Computed values

wurtzite BeO, lithium-for-beryllium substitution by DD-RSH-CAM => shortest Li–O bond length, q = +1 1.72 Å, displacement of Li from the lattice site in charge state +1 0.18 Å, shortest Li–O bond length, q = 0 1.76 Å, displacement of Li from the lattice site in charge state 0 0.15 Å, shortest Li–O bond length, q = -1 1.81 Å, displacement of Li from the lattice site in charge state -1 0.01 Å